* Ti<sub>6</sub>C<sub>3</sub>S<sub>2</sub> in C2/m, +2% (100) biaxial strain, out-of-plane dimension fixed: HSEsol DOS near E<sub>F</sub> (about ±0.4 eV) 0.362 states/eV per atom, strain energy E<sub>s</sub> 12.10 meV per atom, average in-plane stress (tensile positive) 7.319 GPa
* ZrFeF<sub>6</sub> in P4/mmm, P4/mmm ordering, 67% unlike pairs: r2SCAN magnetic moment 0.5 μ_B/atom
* CuCo<sub>3</sub>Ta<sub>2</sub> in R-3m: HSE06 lowest Γ-point phonon frequency excluding acoustic modes (imaginary reported as negative) -52.27 cm^-1
* Al7P2As3Bi2 in R3m: PBEsol mean atomic volume 24 Å3/atom